Calculated properties

When hcp Ag (P63/mmc) (+1.5% biaxial strain in the (0001) plane) is calculated with GFN1-xTB (tight binding), the frequency of the lowest Γ-point optical mode (negative values denote imaginary frequencies) is 72.33 1/cm. When PdAu3 (C2/m) (+0.8% isotropic strain within the (100) plane) is calculated with DFT (PBE), the longest Pd–neighbour distance in the first coordination sphere is 2.989 Å and the out-of-plane strain ε⊥ for the (100) orientation is -0.942 %.